Computed values

Task: estimate the r²SCAN result for MgB2C2 in Cmce, no. 64.
Answer: rms atomic displacement of magnesium per Cartesian direction at 298 K 0.080 Å, rms atomic displacement of boron per Cartesian direction at 298 K 0.062 Å and rms atomic displacement of carbon per Cartesian direction at 298 K 0.064 Å

Task: estimate the r²SCAN+U result for magnesium manganese orthosilicate in Pnma, no. 62.
Answer: rms atomic displacement of magnesium per Cartesian direction at 298 K 0.076 Å, rms atomic displacement of manganese per Cartesian direction at 298 K 0.076 Å, rms atomic displacement of silicon per Cartesian direction at 298 K 0.063 Å and rms atomic displacement of oxygen per Cartesian direction at 298 K 0.077 Å